{"compound": "Ru(0001)-(2×2) with 0.25 ML of O in hcp sites", "system": "Br atom (bonded to Ti, and to Ru of the surface) of intact adsorbed TiBr4, adsorption density 0.99 nm⁻²", "method": "r2SCAN+rVV10", "remark": "partly dissociated, with a bond stretched by over 18%; at best metastable, as a reacted form is lower; a bond of the surface opens", "bond length Br-Ti [Å]": 2.56, "bond length Br-Ru (to the surface) [Å]": 2.56, "height above the adsorbate-free surface's top heavy atom [Å]": 1.4}